Simulation summary

Formula & Symmetry & Method & Result \\
\hline
Li2TlBi3S6 & C2/m & r²SCAN & nearest neighbours (Li–S) 2.54 Å; nearest neighbours (Bi–S) 2.62 Å; nearest neighbours (Tl–S) 3.05 Å \\
TiOSCl$_6$ & P-1 & r2SCAN+U+rVV10 & energy above hull 0.0 meV/atom; density 2.35 g/cm³ \\
K$_3$Np$_2$TiS$_6$ & C2/m & HSE06 & calculated least direct gap 1.38 eV \\
Ba$_5$Ga$_3$Al$_2$Sn & P-6m2 & r²SCAN & interband ε2 (3 eV) 16; interband ε2 (5 eV) 4.0 \\
UTeBr & Pmmn & r2SCAN+rVV10 & hole mass (along a) 1.8 m_e \\
MgTa$_2$Ir$_2$ & P4/mbm & r²SCAN & reflectance (450 nm) 52 %; reflectance (550 nm) 51 %; reflectance (633 nm) 53 %; reflectance (650 nm) 53 % \\
C44H22F4N4 & P-1 & r2SCAN+rVV10 & electrons per atom (filled shells, C 2p) 2.7; band centre from the valence band top (filled shells, C 2p) -5.08 eV; electrons per atom (filled shells, H 1s) 0.7; band centre from the valence band top (filled shells, H 1s) -5.52 eV; electrons per atom (filled shells, N 2p) 3.4; band centre from the valence band top (filled shells, N 2p) -3.76 eV \\
La$_2$MgRuO$_6$ & R-3 & r²SCAN & mean Bader basin volume (La) 17.6 Å³; mean Bader basin volume (Mg) 4.3 Å³; mean Bader basin volume (Ru) 10.2 Å³; mean Bader basin volume (O) 12.1 Å³ \\
KCrHfS$_4$ & P2/m & r2SCAN shifted to the HSE06 gap & refractive index at long wavelengths 2.44; electronic permittivity 5.97; refractive index at 589 nm 2.74; birefringence at long wavelengths 0.357; birefringence at 589 nm 0.630; onset of direct absorption at 1 per μm 2.39 eV \\
Sc$_2$C & P-3m1 & r²SCAN & electrons per atom (filled shells, Sc 3d) 1.7; band centre from the Fermi level (filled shells, Sc 3d) -1.81 eV; electrons per atom (filled shells, C 2p) 3.5; band centre from the Fermi level (filled shells, C 2p) -2.25 eV \\
CsVO(PO4) & P212121 & r2SCAN+U & site moments (V) 0.71 μB \\
Mg$_8$RhGa$_2$ & C2/m & r²SCAN & plasma frequency 4.98 eV; rms Fermi velocity 7.81 ×10⁵ m/s; resistivity times mean free path 16.3 ×10⁻¹⁶ Ω m²; lowest plasma frequency 4.63 eV; highest plasma frequency 5.18 eV; resistivity times mean free path along best axis 15.3 ×10⁻¹⁶ Ω m² \\